Computed values

| crystal | space group | case | method | remark | result |
|---|---|---|---|---|---|
| pristine AlN (10-10) facet | - | C atom (in C12H10Co2O6; bonded to O and Co, and to N of the surface; one of 2 alike) of reacted dicobalt hexacarbonyl tert-butylacetylene (rearranged), coverage 0.59 × 10¹⁴ cm⁻² | r²SCAN+rVV10 | other products may be lower | internuclear distance of the carbon-oxygen bond 1.28 Å; internuclear distance of the carbon-cobalt bond 1.98 Å; C–N bond length to the surface 1.39 Å; height above the topmost non-hydrogen atom of the adsorbate-free surface 1.3 Å |
| ordered Hf0.5Zr0.5O2 | Pc, no. 7 | pair made of a carbon dopant on an oxygen site and an yttrium dopant on a zirconium site, polar orthorhombic phase, alternating Hf and Zr (001) planes, -1 charge state, 4-fold coordinated O site, C1 symmetry | r2SCAN | - | d(C–O) at the defect 1.586 Å; net integrated spin magnetization 0 μB |
| aminated monoclinic HfO2(001), with 3.8 bridging NH2 and 3.8 bridging OH per nm² | - | C atom (bonded to O and 2 C, and to N of the surface) of intact adsorbed hexafluoroacetylacetone (enol), coverage 0.95 per nm² | r²SCAN+rVV10 | the surface is metastable, as it has a lower form; at best metastable, as a reacted form is lower; a bond of the surface opens | internuclear distance of the carbon-oxygen bond 1.38 Å; shortest C–C bond length 1.51 Å; largest bond length d(C–C) 1.55 Å; C–N bond length to the surface 1.50 Å; height above the topmost non-hydrogen atom of the adsorbate-free surface 1.6 Å |
| bare Pt(111) | - | C atom (in CO; bonded to O, and to 3 Pt of the surface) of the adsorbed product of the step Ni(CO)4 → Ni(CO)3* + CO*, coverage 0.94 per nm² | r²SCAN+rVV10 | the program warned about the relaxation's electronic state; the product may have lower forms | internuclear distance of the carbon-oxygen bond 1.18 Å; d_min(C_ads–Pt_surf) 2.08 Å; maximum C–Pt bond distance to the substrate 2.10 Å; height above the topmost non-hydrogen atom of the adsorbate-free surface 1.4 Å |
| bare Ir(111) | - | C atom (in C11H10Co2O5; bonded to O and Co; one of 3 alike) of the adsorbed product of the step CCTBA → CO* + C11H10Co2O5* (CCTBA dissociates at its Co-C bond), coverage 0.98 per nm² | r²SCAN+rVV10 | the product may have lower forms | internuclear distance of the carbon-oxygen bond 1.14 Å; internuclear distance of the carbon-cobalt bond 1.77 Å; height above the topmost non-hydrogen atom of the adsorbate-free surface 5.5 Å |
| In2O3(111) (bixbyite, clean surface) | - | C atom (bonded to O and 2 C) of intact adsorbed hexafluoroacetylacetone (enol), coverage 0.56 × 10¹⁴ cm⁻² | r²SCAN+rVV10 | - | internuclear distance of the carbon-oxygen bond 1.33 Å; shortest C–C bond length 1.35 Å; largest bond length d(C–C) 1.52 Å; height above the topmost non-hydrogen atom of the adsorbate-free surface 1.6 Å |
| pristine MgO (100) facet | - | C atom (bonded to O and 2 C, and to O of the surface) of intact adsorbed hexafluoroacetylacetone (enol), coverage 0.71 × 10¹⁴ cm⁻² | r²SCAN+rVV10 | at best metastable, as a reacted form is lower; a bond of the surface opens | internuclear distance of the carbon-oxygen bond 1.39 Å; shortest C–C bond length 1.50 Å; largest bond length d(C–C) 1.54 Å; C–O bond length to the surface 1.45 Å; height above the topmost non-hydrogen atom of the adsorbate-free surface 1.9 Å |